Calculated properties

r²SCAN run on diffusion of F along the (11-21)[1-100] symmetric tilt GB in hcp Ru (remark: this method missed its lab check) finished: energy of the substitutional F above the most stable state of F there = 0.00 eV, energy of the pair of substitutional F and a vacancy on Ru sites above the most stable state of F there = 0.93 eV, energy of the interstitial F above the most stable state of F there = 1.37 eV